Computed values

In2AsSb [P3m1], -1.5% uniaxial strain along [0001] by PET-OMat-S (machine-learned potential) => E$_{strain}$ 1.812 meV/atom, uniaxial stress (tension positive) -1.171 GPa
Mo1 Se1 Te1, sheet, +0.75% in-plane uniaxial strain perpendicular to the shortest lattice vector by rSCAN => E$_{strain}$ 0.483 meV/atom, 2D uniaxial stress σ (positive in tension) 0.704 N/m
trigonal Ge2 Si1 Sn1 [P3m1, #156], +0.75% (0001) biaxial strain by DFT (PBEsol) => E$_{strain}$ 1.179 meV/atom, mean in-plane stress σ$_∥$ (positive = tensile) 1.131 GPa
monoclinic chromium hafnium titanium nitride (Cr$_2$HfTiN$_4$) [P2/m, #10], [100], [010] shear strain component = +1.2% by PET-OMat-S (machine-learned potential) => E$_{strain}$ 0.580 meV/atom, shearing stress (τ) 1.602 GPa
Al₂GaInP₄ [P3m1], (0001) biaxial strain, ε = +3% by GFN1-xTB (tight binding) => E$_{strain}$ 17.06 meV/atom, mean in-plane stress σ$_∥$ (positive = tensile) 3.799 GPa
cubic Sr$_4$Bi$_3$ intermetallic [I$\bar{4}$3d, #220], ε_[111] = -1.2%, uniaxial by DFT (PBE) => E$_{strain}$ 0.434 meV/atom, uniaxial stress (tension positive) -0.327 GPa
BC8 Si, +2% biaxial strain in (001), no Poisson relaxation by DFT-LDA => E$_{strain}$ 9.039 meV/atom, mean in-plane stress σ$_∥$ (positive = tensile) 4.035 GPa
face-centered cubic Al, -3.6% biaxial strain in (110), no Poisson relaxation by DFT-LDA (remark: doubtful: it includes the strain energy of another functional's geometry) => E$_{strain}$ -0.269 meV/atom